compound & space group & system & functional & remark & isotropic ¹⁷⁷Hf hyperfine coupling a [MHz] & axial ¹⁷⁷Hf hyperfine coupling b (A∥ = a + 2b) [MHz] \\
\hline
polar orthorhombic HfO2 & No. 29 & (F_O–N_O) defect complex, charge +1, spin 1/2, on the O site with 3 Hf at a mean 2.10 Å and the O site with 3 Hf at a mean 2.10 Å, about C1 symmetry, nucleus: Hf with 5 O at 2.03 to 2.20 Å, 1 N at 2.16 Å and 1 F at 2.34 Å, 2.16 Å from the atom with the most spin & DD-PBE0 on HSE06 geometries & the electron may be partly the host's own; the isotropic part lacks core polarization & -16.5 & -0.75 \\